Q: What does LDA give for neutral Sc_i in YScN2 (P4/mmm) (32-atom supercell) (remark: doubtful)?
A: The net spin magnetisation per cell is 0.107 μB and the maximum spin magnetic moment on a single atom is 0.004 μB.

Q: What does r²SCAN give for neutral Zr_Hf (next to 2 S and 4 Se) in a sheet of ZrHf2S3Se3 (27-atom supercell)?
A: The electron affinity is 5.08 eV.

Q: What does r²SCAN give for Mn_Mo in Pt2MoW (Pmm2) (1 in every 8 substituted)?
A: The lattice parameter a is 2.736 angstrom, the length of lattice vector b is 4.483 angstrom, the unit-cell parameter c is 4.944 angstrom, the mean dopant–neighbour distance over the 12 closest atoms is 2.786 angstrom and the ΔV_atom/V_atom is -0.184 %.

Q: What does PBEsol give for the ZnMgSSe(11-20) surface (R3m) (d_slab = 10.0 Å)?
A: The specific surface energy is 0.47 J/m².

Task: estimate the LDA result for TaCs3O8 (I-42m).
Answer: calculated density 5.651 g/cc, mean distance to the closest neighbouring atom 1.863 angstrom, lattice parameter a 7.243 angstrom, unit-cell parameter c 7.927 angstrom and average distance d_avg from Cs to the 8 nearest atoms 3.011 angstrom
Experimentally, it has a = 7.38, c = 8.36 Å (K3CrO8 type).

Q: What does SevenNet-0 (machine-learned potential) give for neutral V_Ge (next to 2 Ge and 2 Si) in Ge7Si5 (P1) (36-atom simulation cell, Ge-rich chemical potentials)?
A: The formation energy E_f is 1.81 eV.

Q: What does PBEsol give for a nanosheet of Bi4Sb2Te2S7?
A: The alloy formation energy referenced to the corresponding Bi4Sb2Te9 and Bi4Sb2S9 sheets is 42.32 meV atom⁻¹.

Q: What does LDA give for a nanosheet of TaHfSe4 (P2/m) (layer count 1)?
A: The workfunction is 5.14 eV.

Q: What does r²SCAN give for the (110) surface of Fe3Ni2 (I4/mmm) (7.1 Å film) (remark: doubtful: it includes the strain energy of another functional's geometry)?
A: The specific surface energy is 2.53 J/m².

Q: What does PBEsol give for neutral V_Ti (next to 4 C and 2 N) in Ti4C3N (Pm-3m) (32-atom supercell)?
A: The mean outward displacement of first-shell atoms from the defect site is 0.066 angstrom and the maximum change in position of a host atom is 0.094 angstrom.

Q: What does PET-OMAD-S (machine-learned potential) give for lithium thiogallate (LiGaS2) (P-3m1)?
A: The lowest Γ-point phonon frequency excluding acoustic modes (imaginary reported as negative) is 145.5 1/cm.

Task: estimate the PBEsol result for a neutral Li interstitial in SnGeSiN4 (Cc) (28-atom cell).
Answer: computed largest E_g near the Fermi energy 1.476 eV and computed ε(lowest unoccupied) − ε(highest occupied) 0.000 eV

Q: What does PBE give for the AlGaN2(11-20) surface (P3m1) (d_slab = 4.8 Å)?
A: The specific surface energy is 2.00 J/m².

Task: estimate the LDA result for the (110) surface of CeTe (Pm-3m) (10.6 Å film).
Answer: DOS within ~0.2 eV of E_F 4.261 states/eV per atom, spin polarisation near the Fermi level 78.60 % and maximum spin magnetic moment on a single atom 1.128 μB

Task: estimate the PBEsol result for Cu3LaBa2O6 (P4/mmm).
Answer: lattice parameter a 3.894 angstrom and unit-cell parameter c 11.95 angstrom

Task: estimate the PBE result for the NiPtSi2(110) surface (P4mm) (d_slab = 9.2 Å) (remark: doubtful: it includes the strain energy of another functional's geometry).
Answer: specific surface energy 0.63 J/m²